{"formula": "FePtPdNi", "sg": "Pmmm", "case": "Al substituting for Pt, 25% Al", "xc": "LDA", "DOS within ~0.4 eV of EF [states/eV per atom]": 1.035, "near-EF spin polarization [%]": -58.73, "total spin moment per cell [μ_B]": 15.91, "largest local magnetic moment (spin contribution) [μ_B]": 2.879}
{"formula": "NbVN2", "sg": "P-6", "xc": "LAK", "DOS within ~0.4 eV of EF [states/eV per atom]": 0.207}
{"formula": "WHfSTe3", "case": "sheet", "xc": "GGA-PBE", "DOS within ~0.4 eV of EF [states/eV per atom]": 0.508}
{"formula": "NbW3", "sg": "Cmmm", "xc": "GGA-PBEsol", "DOS within ~0.4 eV of EF [states/eV per atom]": 0.479}
{"formula": "Au", "xc": "r²SCAN", "remark": "doubtful: the k-mesh, or the interpolation on it, may be too coarse", "DOS within ~0.4 eV of EF [states/eV per atom]": 0.331}
{"formula": "LaPt4In", "sg": "F-43m", "case": "neutral Pt vacancy, 24-atom cell", "xc": "GGA-PBE", "DOS within ~0.4 eV of EF [states/eV per atom]": 0.444}
{"formula": "ordered Ta0.5Nb0.5Ga3", "sg": "C2/m", "xc": "r²SCAN", "DOS within ~0.4 eV of EF [states/eV per atom]": 0.177}
{"formula": "ordered Sn0.125Si0.875", "sg": "P3m1", "case": "substitutional Ga on the Si site (GaSi) (site 1 of 7), 1 in 28", "xc": "GGA-PBEsol", "DOS within ~0.4 eV of EF [states/eV per atom]": 0.092}
{"formula": "LaIrGe3", "sg": "I4mm", "case": "substitutional Sb on the Ge site (SbGe) (5-fold site), 1 in 15", "xc": "r²SCAN", "DOS within ~0.4 eV of EF [states/eV per atom]": 0.308}
{"formula": "Ti5V3Si8", "sg": "Cmmm", "case": "neutral vacant Si site (Va_Si) (next to 4 Si, 6 Ti and 2 V), 32-atom cell", "xc": "r²SCAN", "DOS within ~0.4 eV of EF [states/eV per atom]": 0.694}
{"formula": "WC-type NbN", "case": "neutral native N interstitial (N_i), under -0.5% of biaxial strain in the (0001) plane, 36-atom cell", "xc": "GGA-PBE", "DOS within ~0.4 eV of EF [states/eV per atom]": 0.158}
{"formula": "Ti6GaAl5", "sg": "C2/m", "case": "neutral Ga antisite on the Al site (GaAl) (site 1 of 3), 36-atom cell", "xc": "r²SCAN", "DOS within ~0.4 eV of EF [states/eV per atom]": 0.753}
{"formula": "AgIn", "sg": "P-6m2", "case": "Cu substituting for Ag, 1 in 18", "xc": "GGA-PBE", "DOS within ~0.4 eV of EF [states/eV per atom]": 0.350}
{"formula": "TiN", "sg": "P63/mmc", "case": "neutral N vacancy, 48-atom cell", "xc": "GGA-PBEsol", "DOS within ~0.4 eV of EF [states/eV per atom]": 0.383}
{"formula": "TaW2N3", "sg": "P31c", "case": "neutral vacant W site (VW) (site 1 of 2), 36-atom cell", "xc": "GGA-PBEsol", "DOS within ~0.4 eV of EF [states/eV per atom]": 0.337}
{"formula": "NbAl12", "sg": "Im-3", "case": "substitutional Zn on the Al site (ZnAl), 1 in 24", "xc": "RPBE", "DOS within ~0.4 eV of EF [states/eV per atom]": 0.486}